Computed values

With r2SCAN, we obtain for Hf4AlAs in I422 an occupation n_5d per Hf atom of 3.1, a centre of gravity of the occupied Hf 5d states with respect to the Fermi energy of -1.69 eV, an occupation n_3p per Al atom of 2.4, a centre of gravity of the occupied Al 3p states with respect to the Fermi energy of -2.83 eV, an occupation n_4s per As atom of 1.4 and a centre of gravity of the occupied As 4s states with respect to the Fermi energy of -12.35 eV.

With r2SCAN, we obtain for Ga₄RhRu₂Sc in R3̄m, #166 an occupation n_4s per Ga atom of 1.0, a centre of gravity of the occupied Ga 4s states with respect to the Fermi energy of -7.43 eV, an occupation n_4p per Ga atom of 2.1 and a centre of gravity of the occupied Ga 4p states with respect to the Fermi energy of -3.87 eV.

Calculations on Ga₂In₃Mg in C2/m, #12 with r2SCAN yield an occupation n_4p per Ga atom of 2.3 and a centre of gravity of the occupied Ga 4p states with respect to the Fermi energy of -3.59 eV.

Calculations on LaBr2Cl in P21/m with r2SCAN+rVV10 yield an occupation n_5d per La atom of 1.6, an occupation n_4f per La atom of 0.2, a centroid of the occupied La 4f PDOS (E_VBM = 0) of -1.34 eV, an occupation n_4p per Br atom of 5.4, a centroid of the occupied Br 4p PDOS (E_VBM = 0) of -1.41 eV and an occupation n_3p per Cl atom of 5.4.

Calculations on C₉H₉N₃O₄ in P1̄, #2 with r2SCAN+rVV10 yield an occupation n_2p per N atom of 3.2 and a centroid of the occupied N 2p PDOS (E_VBM = 0) of -3.22 eV.

Calculations on Tl2BaMo2O8 in R-3m with r2SCAN yield an occupation n_4d per Mo atom of 3.5, a centroid of the occupied Mo 4d PDOS (E_VBM = 0) of -3.93 eV, an occupation n_2p per O atom of 4.8 and a centroid of the occupied O 2p PDOS (E_VBM = 0) of -2.23 eV.

With r2SCAN+U, we obtain for Cu₃(CO₃)₂(OH)₂ in P2₁/c, #14 an occupation n_3d per Cu atom of 9.2, a centroid of the occupied Cu 3d PDOS (E_VBM = 0) of -3.40 eV, an occupation n_1s per H atom of 0.3, a centroid of the occupied H 1s PDOS (E_VBM = 0) of -6.77 eV, an occupation n_2p per C atom of 1.4 and a centroid of the occupied C 2p PDOS (E_VBM = 0) of -6.31 eV.

Calculations on TlCrSe₂O₈ in P3̄, #147 with r2SCAN yield an occupation n_6s per Tl atom of 2.0, a centroid of the occupied Tl 6s PDOS (E_VBM = 0) of -2.71 eV, an occupation n_6p per Tl atom of 0.4, a centroid of the occupied Tl 6p PDOS (E_VBM = 0) of -3.26 eV, an occupation n_3d per Cr atom of 4.0 and a centroid of the occupied Cr 3d PDOS (E_VBM = 0) of -1.99 eV.

With r2SCAN, we obtain for IrMg₃Y₄ in P4/mmm, #123 an occupation n_4d per Y atom of 2.4, a centre of gravity of the occupied Y 4d states with respect to the Fermi energy of -1.52 eV, an occupation n_5d per Ir atom of 8.1 and a centre of gravity of the occupied Ir 5d states with respect to the Fermi energy of -2.51 eV.

With r2SCAN+rVV10, we obtain for PtP₂O₆F₂ in P3̄, #147 an occupation n_2p per F atom of 5.5 and a centroid of the occupied F 2p PDOS (E_VBM = 0) of -5.27 eV.

Calculations on Pd3AgAu4 in I4/mmm with r2SCAN yield an occupation n_4d per Pd atom of 9.5, a centre of gravity of the occupied Pd 4d states with respect to the Fermi energy of -2.02 eV, an occupation n_4d per Ag atom of 9.9, a centre of gravity of the occupied Ag 4d states with respect to the Fermi energy of -4.24 eV, an occupation n_5d per Au atom of 9.7 and a centre of gravity of the occupied Au 5d states with respect to the Fermi energy of -4.03 eV.

With r2SCAN, we obtain for MnBaN₂ in Cmce, #64 an occupation n_5p per Ba atom of 5.9, a centre of gravity of the occupied Ba 5p states with respect to the Fermi energy of -13.67 eV, an occupation n_3d per Mn atom of 5.2, a centre of gravity of the occupied Mn 3d states with respect to the Fermi energy of -3.92 eV, an occupation n_2p per N atom of 4.3 and a centre of gravity of the occupied N 2p states with respect to the Fermi energy of -4.20 eV.

With r2SCAN+U, we obtain for Pd₂NiAgO₆ in C2/m, #12 an occupation n_2p per O atom of 4.8 and a centre of gravity of the occupied O 2p states with respect to the Fermi energy of -4.07 eV.

Calculations on Al₇Mg₆ in R3̄m, #166 with r2SCAN yield an occupation n_3p per Al atom of 2.7 and a centre of gravity of the occupied Al 3p states with respect to the Fermi energy of -3.68 eV.

With r2SCAN+U+rVV10, we obtain for Cu2(NO3)4·5H2O in C2/c an occupation n_3d per Cu atom of 9.2, a centroid of the occupied Cu 3d PDOS (E_VBM = 0) of -3.22 eV, an occupation n_2p per N atom of 1.8, a centroid of the occupied N 2p PDOS (E_VBM = 0) of -7.98 eV, an occupation n_1s per H atom of 0.4 and a centroid of the occupied H 1s PDOS (E_VBM = 0) of -7.38 eV.

Calculations on FeLaGe₃ in I4mm, #107 with r2SCAN yield an occupation n_4s per Ge atom of 1.4, a centre of gravity of the occupied Ge 4s states with respect to the Fermi energy of -8.39 eV, an occupation n_4p per Ge atom of 2.7 and a centre of gravity of the occupied Ge 4p states with respect to the Fermi energy of -3.05 eV.

Calculations on GaPd₂Y₆ in Immm, #71 with r2SCAN yield an occupation n_4d per Y atom of 2.0, a centre of gravity of the occupied Y 4d states with respect to the Fermi energy of -1.57 eV, an occupation n_4d per Pd atom of 9.2, a centre of gravity of the occupied Pd 4d states with respect to the Fermi energy of -3.76 eV, an occupation n_4s per Ga atom of 1.3 and a centre of gravity of the occupied Ga 4s states with respect to the Fermi energy of -6.21 eV.

Calculations on C15H19CoO in P-1 with r2SCAN+rVV10 yield an occupation n_3d per Co atom of 7.7, a centroid of the occupied Co 3d PDOS (E_VBM = 0) of -0.71 eV, an occupation n_1s per H atom of 0.7, a centroid of the occupied H 1s PDOS (E_VBM = 0) of -5.74 eV, an occupation n_2p per C atom of 2.9 and a centroid of the occupied C 2p PDOS (E_VBM = 0) of -5.22 eV.

Calculations on AlGaMg₁₄ in P6̄m2, #187 with r2SCAN yield an occupation n_4s per Ga atom of 1.8, a centre of gravity of the occupied Ga 4s states with respect to the Fermi energy of -6.06 eV, an occupation n_4p per Ga atom of 3.5, a centre of gravity of the occupied Ga 4p states with respect to the Fermi energy of -2.65 eV, an occupation n_3p per Al atom of 3.5 and a centre of gravity of the occupied Al 3p states with respect to the Fermi energy of -2.68 eV.

Calculations on Sc11Ni4Zn9 in Cmmm with r2SCAN yield an occupation n_3d per Sc atom of 2.1, a centre of gravity of the occupied Sc 3d states with respect to the Fermi energy of -1.65 eV, an occupation n_3d per Ni atom of 8.9, a centre of gravity of the occupied Ni 3d states with respect to the Fermi energy of -2.18 eV, an occupation n_3d per Zn atom of 9.9 and a centre of gravity of the occupied Zn 3d states with respect to the Fermi energy of -7.12 eV.

Calculations on La3Zn2Ga4 in C2/m with r2SCAN yield an occupation n_5d per La atom of 2.1, a centre of gravity of the occupied La 5d states with respect to the Fermi energy of -1.76 eV, an occupation n_4f per La atom of 0.1, a centre of gravity of the occupied La 4f states with respect to the Fermi energy of -1.23 eV, an occupation n_3d per Zn atom of 9.9 and a centre of gravity of the occupied Zn 3d states with respect to the Fermi energy of -7.23 eV.

Calculations on MnSc₂GeSi in C2/m, #12 with r2SCAN yield an occupation n_4p per Ge atom of 3.3, a centre of gravity of the occupied Ge 4p states with respect to the Fermi energy of -2.94 eV, an occupation n_3p per Si atom of 3.3 and a centre of gravity of the occupied Si 3p states with respect to the Fermi energy of -3.43 eV.

Calculations on InAu₅Pd₂ in Pbam, #55 with r2SCAN yield an occupation n_4d per Pd atom of 9.4, a centre of gravity of the occupied Pd 4d states with respect to the Fermi energy of -2.65 eV, an occupation n_5d per Au atom of 9.7, a centre of gravity of the occupied Au 5d states with respect to the Fermi energy of -4.42 eV, an occupation n_5s per In atom of 1.2 and a centre of gravity of the occupied In 5s states with respect to the Fermi energy of -6.43 eV.

Calculations on Ba3Rh2MoO9 in P63/mmc with r2SCAN yield an occupation n_5p per Ba atom of 5.9, a centroid of the occupied Ba 5p PDOS (E_VBM = 0) of -12.05 eV, an occupation n_4d per Rh atom of 7.2, a centroid of the occupied Rh 4d PDOS (E_VBM = 0) of -2.79 eV, an occupation n_4d per Mo atom of 3.5 and a centroid of the occupied Mo 4d PDOS (E_VBM = 0) of -5.69 eV.

With r2SCAN, we obtain for IrNi₄Sc in F4̄3m, #216 an occupation n_3d per Sc atom of 2.0, a centre of gravity of the occupied Sc 3d states with respect to the Fermi energy of -2.49 eV, an occupation n_3d per Ni atom of 8.8, a centre of gravity of the occupied Ni 3d states with respect to the Fermi energy of -2.07 eV, an occupation n_5d per Ir atom of 8.1 and a centre of gravity of the occupied Ir 5d states with respect to the Fermi energy of -2.65 eV.

Calculations on InZnLiCl₆ in P3̄1c, #163 with r2SCAN yield an occupation n_3d per Zn atom of 10, a centroid of the occupied Zn 3d PDOS (E_VBM = 0) of -4.79 eV, an occupation n_5s per In atom of 0.8, a centroid of the occupied In 5s PDOS (E_VBM = 0) of -6.04 eV, an occupation n_5p per In atom of 1.4 and an occupation n_3p per Cl atom of 5.5.

With r2SCAN, we obtain for AuMnLaGe₂ in I4̄m2, #119 an occupation n_5d per Au atom of 9.6, a centre of gravity of the occupied Au 5d states with respect to the Fermi energy of -5.53 eV, an occupation n_4s per Ge atom of 1.4, a centre of gravity of the occupied Ge 4s states with respect to the Fermi energy of -9.25 eV, an occupation n_4p per Ge atom of 3.1 and a centre of gravity of the occupied Ge 4p states with respect to the Fermi energy of -3.44 eV.

Calculations on Al₄InTe₇ in Pmn2₁, #31 with r2SCAN+rVV10 yield an occupation n_5p per Te atom of 4.4 and a centroid of the occupied Te 5p PDOS (E_VBM = 0) of -2.40 eV.

With r2SCAN, we obtain for SnRh₅Sc₂ in Pbam, #55 an occupation n_5p per Sn atom of 2.8 and a centre of gravity of the occupied Sn 5p states with respect to the Fermi energy of -3.63 eV.

Calculations on In₃Ta₄Y₂C₃ in C2/c, #15 with r2SCAN yield an occupation n_4d per Y atom of 2.1, a centre of gravity of the occupied Y 4d states with respect to the Fermi energy of -2.82 eV, an occupation n_5d per Ta atom of 3.8, a centre of gravity of the occupied Ta 5d states with respect to the Fermi energy of -3.20 eV, an occupation n_5s per In atom of 1.0 and a centre of gravity of the occupied In 5s states with respect to the Fermi energy of -6.51 eV.

Calculations on RbPdAsS4 in I4/mcm with r2SCAN+rVV10 yield an occupation n_4p per Rb atom of 6.0, a centroid of the occupied Rb 4p PDOS (E_VBM = 0) of -10.04 eV, an occupation n_4d per Pd atom of 8.9, a centroid of the occupied Pd 4d PDOS (E_VBM = 0) of -2.03 eV, an occupation n_4s per As atom of 1.4 and a centroid of the occupied As 4s PDOS (E_VBM = 0) of -12.88 eV.

With r2SCAN, we obtain for ZnCo₂La₂ in C2/c, #15 an occupation n_5d per La atom of 2.6, a centre of gravity of the occupied La 5d states with respect to the Fermi energy of -1.99 eV, an occupation n_4f per La atom of 0.2, a centre of gravity of the occupied La 4f states with respect to the Fermi energy of -1.30 eV, an occupation n_3d per Co atom of 7.9 and a centre of gravity of the occupied Co 3d states with respect to the Fermi energy of -1.61 eV.